Calculations on hydroxylated (-111)-oriented monoclinic ZrO2 with 4.5 bridging OH nm⁻², plus 4.5 adsorbed HF nm⁻² (1.33 nm² cell) with r²SCAN+rVV10 (remark: a rebuilt layer, which a real surface needn't reach; from a provisional projection) yield an initial-state average ICOHP of the back bonds to Zr left unbroken, for surface O that gains 1 added H neighbors of -4.36 eV and an average O-Zr back-bond ICOHP after surface modification (unbroken bonds, surface O with 1 added H) of -2.85 eV.